Calculated properties

## bare W(110), N atom (in C12H30MoN4; bonded to 2 C and Mo, and to W of the surface) of reacted Mo(NtBu)2(NMe2)2 (split into C10H24MoN3 (on W) and C2H6N (on W)), coverage 0.67 per nm²
r2SCAN ΔSCF on r2SCAN+rVV10 geometries results
remark: not checked against measurements; other products may be lower
core-level N 1s binding-energy shift (relative to N bonded to 2 C and Mo in gaseous Mo(NtBu)2(NMe2)2, after adding the adsorbate-free surface's work function): -0.11 eV
initial-state part of the N 1s shift (relative to N bonded to 2 C and Mo in gaseous Mo(NtBu)2(NMe2)2, after adding the adsorbate-free surface's work function): 1.84 eV
final-state (screening) part of the N 1s shift (relative to N bonded to 2 C and Mo in gaseous Mo(NtBu)2(NMe2)2, after adding the adsorbate-free surface's work function): -1.95 eV

## adsorbed atomic Cl on Si-terminated Mo₃Si(110) precovered with CO at 3.0 × 10¹⁴ cm⁻², A = 1.35 nm²
rev-vdW-DF2 results
shortest bond from adsorbate Cl to surface Si: 2.20 Å
shortest bond from adsorbate Cl to surface Mo: 2.76 Å

## the reaction CH3CHCH2* → CH3CHCH* + H* on Si/Ti-terminated C54-TiSi2(131) (axes a < b < c)
r2SCAN+rVV10//rev-vdW-DF2 results
remark: not checked against measurements
reaction energy (each species adsorbed separately): -0.04 eV

## clean (100)-oriented TiN surface, C atom (in C2H5Zn; bonded to 3 H and C) of the adsorbed product of the step ZnEt2 → ZnEt* + Et*, adsorption density 0.86 nm⁻²
r2SCAN ΔSCF on r2SCAN+rVV10 geometries results
remark: its lab check passed, but had no case like this; the product may have lower forms
core-level C 1s binding energy (from the Fermi level, calibrated to one measured line): 285.44 eV

## amorphous gallium-zinc oxide (1:1 Ga:Zn), O atom (bonded to 3 Ga; 2.75 Å from the defect) at an O vacancy holding one H (charge -1; as H on metal; the missing O was bonded to 2 Ga and 1 Zn; nearest metals Ga at 1.7 Å, Ga at 2.0 Å, Zn at 2.2 Å, Ga at 3.6 Å and Ga at 3.6 Å)
LAK on r2SCAN geometries results
remark: such values missed their lab check; a learned potential made the glass; metals trap two of the electrons
quadrupole coupling C_Q of ¹⁷O: 5.03 MHz

## BN (F-43m), vacancy of N next to interstitial H, charge +1, nearly C3v symmetry, atom: the defect's H, with 1 B as neighbours
r²SCAN results
single-atom (Einstein) wavenumber (stiffest axis, with all other atoms held): 2130 cm-1
single-atom (Einstein) wavenumber (middle axis, with all other atoms held): 1071 cm-1
single-atom (Einstein) wavenumber (softest axis, with all other atoms held): 1026 cm-1

## hydroxylated α-Al₂O₃(0001) (15.3 bridging OH/nm²), band of the O-H stretch of OH bonded to Mo (one mode per cell) at the reacting site after the step O-MoCl4* + H2O → O-MoCl3(OH)* + HCl (earlier: MoCl5 binds at O-H and loses Cl as HCl), simulation cell of 1.4 nm²
rev-vdW-DF2 results
remark: not checked against measurements; the product may have lower forms
infrared intensity (per cell, field normal to the surface): 0.2 km/mol

## a-InGaZnO₄ (cooling rate 3 K/ps), Zn atom (bonded to 4 O; to 5 O without the defect; 3.30 Å from the defect) at interstitial H (charge +1; as a hydroxyl; nearest metals Ga at 2.3 Å, Ga at 2.6 Å, In at 2.8 Å, Zn at 2.9 Å and In at 3.0 Å)
HSE06 on r2SCAN geometries results
remark: such values missed their lab check; a learned potential made the glass; includes a lasting rearrangement of the glass
quadrupole coupling C_Q of ⁶⁷Zn: 24.7 MHz

## gaseous Zn(iPr), name: isopropylzinc
G0W0@ωB97X-D3(BJ)//ωB97X-D3(BJ) results
remark: not checked against measurements
binding energy of occupied level 13 (counted from the highest, with levels of like energy grouped): 19.0 eV
binding energy of occupied level 14 (counted from the highest, with levels of like energy grouped): 22.3 eV
binding energy of occupied level 15 (counted from the highest, with levels of like energy grouped): 24.6 eV

## O vacancy decorated with 2 H near the interface of Al₂O₃ on an Ga-terminated GaAs(001) substrate, 0.1 Å into the amorphous Al2O3 from interface 1, the upper cation-terminated (001) face of GaAs against Al2O3
HISS results
remark: one site in one model; includes a wider rearrangement of the stack; not checked against measurements
binding energy (positive if bound) relative to 2 free H atoms (charge +1 before and after): 3.50 eV
binding energy (positive if bound) relative to 2 free H atoms (charge 0 before and after): 4.54 eV
binding energy (positive if bound) relative to 2 free H atoms (charge -2 before and after): 5.69 eV
binding energy (positive if bound) relative to 2 free H atoms (Fermi level at the CBM of GaAs): 4.72 eV

## O_i near the SiO₂/4H-SiC interface, polar (0001) and (000-1) faces, 3.1 Å into the amorphous SiO2 from interface 1, the Si face, (0001), of 4H-SiC against SiO2, bonded to 1 O + 1 Si at charge 0, bonded to 2 Si at charge -2
HSE results
remark: one site in one model; this method missed its lab check
isotropic O-17 hyperfine coupling of the atom with the most spin (charge state -1): -18.2 MHz

## AlIr (Pm-3m), Sc diffusion by exchange with a vacancy, occupying the Ir lattice site, associated with a missing Ir atom
r²SCAN results
Bader charge of Sc (at the transition state): 1.56 e
magnetic moment of Sc (at the transition state): 0 μB
relaxation volume (at the transition state): 10.3 Å³
shortest Sc-Ir distance (at the transition state): 2.40 Å
shortest Sc-Al distance (at the transition state): 2.78 Å

## a-In–Ga–Zn–O with cation ratio In:Ga:Zn = 1:2:1, O atom (bonded to 2 In and 1 Ga; to 3 In and 1 Ga without the defect; 3.09 Å from the defect) at an O vacancy with one H 3.9 Å away (charge -1; as H on metal; the missing O was bonded to 1 In and 2 Ga; the metals nearest to the vacant site are In at 1.4 Å, Ga at 1.7 Å, Zn at 2.2 Å, Ga at 2.8 Å and Zn at 3.6 Å)
LAK on r2SCAN geometries results
remark: such values missed their lab check; a learned potential made the glass; metals trap two of the electrons, and in HSE06 such forms are almost never as stable as charge +1
quadrupole coupling C_Q of ¹⁷O: 3.27 MHz

## wurtzite OZn (P6₃mc), substitutional Bi on the Zn site, charge +2, spin 1/2, about C3v symmetry, nucleus: O with 3 Zn at 2.05 to 2.08 Å and 1 Bi at 2.10 Å, with the most spin, mean of 3 alike
r2SCAN on HSE06 geometries results
remark: in a test radical the isotropic part was over 25% off the all-electron value
isotropic ¹⁷O hyperfine coupling a: -62.7 MHz
axial ¹⁷O hyperfine coupling b (A∥ = a + 2b): -30.1 MHz

## scission of surface-bound HCOOH into surface-bound HCO and OH on Mo(321) predosed with F to 10.8 atoms/nm², A = 1.11 nm²
rev-vdW-DF2 results
remark: not checked against measurements; the layer rearranges into a higher form than its reference, and a lower one may exist
reaction energy (each species adsorbed separately): -0.99 eV

## the aqueous cleavage of the Ti-N bond of TiF3-NH2 (a cluster model of the oxidised surface of a nitride of Ti) by H3PO4, 3 further explicit waters, etchant at 1 mol/L, an alternative to the lowest path found, a path on which the metal first binds the new group
LC-ωPBE-D3(BJ)/SMD//B3LYP-D4 results
remark: this method missed its lab check; the metal has fewer neighbors than in many solids, so may react far more easily than its film; the metal may hold too few waters; ωB97M-V's barriers on metals are below measured ones
Gibbs energy barrier at 25 °C (largest rise from the reactants or any minimum reached first): 50.6 kJ/mol